First-principles data

MgV6O5F19 in P1 by r2SCAN+U+rVV10 => ΔHf -2.9 eV per atom
Ce₅Cu₁₉P₁₂ in P31m, trigonal by r2SCAN meta-GGA => ΔHf -0.6 eV per atom
Mg₂Ag₇Zn₂ in Imm2, orthorhombic by r2SCAN meta-GGA => ΔHf 0.0 eV per atom
HoPd2Sn in Fm-3m by r2SCAN meta-GGA => ΔHf -0.9 eV per atom
InGaPaCl₆ in P3̄1c, trigonal by r2SCAN+rVV10 => ΔHf -1.6 eV per atom
K₂SnAs₂Se₆ in P3̄, trigonal by r2SCAN+rVV10 => ΔHf -0.7 eV per atom
Sr₄GeBr₄ in C2/m, monoclinic by r2SCAN+rVV10 => ΔHf -1.8 eV per atom
YPt₃Al₉ in R32, rhombohedral by r2SCAN meta-GGA => ΔHf -0.9 eV per atom
UCu₂As₂ in P3̄m1, trigonal by r2SCAN meta-GGA => ΔHf -0.6 eV per atom
Ruddlesden-Popper Sr₂MnO₄ by r2SCAN+U => ΔHf -2.7 eV per atom
Rb2Ag(SCN)3 in P21/c by r2SCAN meta-GGA => ΔHf -0.3 eV per atom
KFe(SO₅)(SO₄) in P2₁/m, monoclinic by r2SCAN+U => ΔHf -1.5 eV per atom
ScNi₂SiH in Cmcm, orthorhombic by r2SCAN meta-GGA => ΔHf -0.7 eV per atom
Ca₃ZnIn₃Ge₂ in P6̄2m, hexagonal by r2SCAN meta-GGA => ΔHf -0.6 eV per atom
Cu₆ZnAl in P6̄m2, hexagonal by r2SCAN meta-GGA => ΔHf -0.1 eV per atom
Ca3PbTi4O12 in Pm by r2SCAN meta-GGA => ΔHf -3.2 eV per atom
MgNiIr₂B in P4/mmm, tetragonal by r2SCAN meta-GGA => ΔHf -0.3 eV per atom
MnNiRh₆ in P4/mmm, tetragonal by r2SCAN meta-GGA => ΔHf -0.1 eV per atom
Li2PtH4 in I4/mmm by r2SCAN meta-GGA => ΔHf -0.5 eV per atom
NaAgPbBr₄ in Imma, orthorhombic by r2SCAN+rVV10 => ΔHf -1.0 eV per atom
Ca₄GeAs in P4/mmm, tetragonal by r2SCAN meta-GGA => ΔHf -0.9 eV per atom
MnSe₂ in Cmce, orthorhombic by r2SCAN+rVV10 => ΔHf -0.7 eV per atom [lab value: MnSe2 (Pa-3): formation enthalpy = -0.578 eV/atom]
TaIr₃ in P6₃/mmc, hexagonal by r2SCAN meta-GGA => ΔHf -0.7 eV per atom
Mn₃OF₅ in Cm, monoclinic by r2SCAN+U => ΔHf -2.7 eV per atom
KRu2O6 in P-31m by r2SCAN meta-GGA => ΔHf -1.2 eV per atom
Ca5Mg4Rh4 in I4/m by r2SCAN meta-GGA => ΔHf -0.3 eV per atom
Mg3Cu8Ga in R3m by r2SCAN meta-GGA => ΔHf -0.1 eV per atom
Ba12FeSi3S20 in Pm by r2SCAN+rVV10 => ΔHf -2.0 eV per atom
DyCo₄B in P6/mmm, hexagonal by r2SCAN meta-GGA => ΔHf -0.2 eV per atom
FePd3Zn2 in P4/mmm by r2SCAN meta-GGA => ΔHf -0.4 eV per atom
VSbF5 in C2/c by r2SCAN+U => ΔHf -2.6 eV per atom
ordered Rb₁.₅Na₀.₅CeTe₃ in C2/m, monoclinic by r2SCAN+rVV10 => ΔHf -1.4 eV per atom